Computed values

We ran PBEsol on rhombohedral In4BP3Sb2 (space group R3m) and found that its density is 5.157 g cm⁻³, its average nearest-neighbor distance ⟨d_NN⟩ is 2.487 Å, its a-axis length is 4.150 Å, its unit-cell parameter c is 52.25 Å and its ⟨d⟩ from the B site to its 4 NNs is 2.395 Å.
When cubic CaPt (space group P2_13) is calculated with r2SCAN, the density is 8.946 g cm⁻³, the average nearest-neighbor distance ⟨d_NN⟩ is 2.930 Å, the a-axis length is 5.589 Å and the ⟨d⟩ from the Ca site to its 7 NNs is 2.986 Å.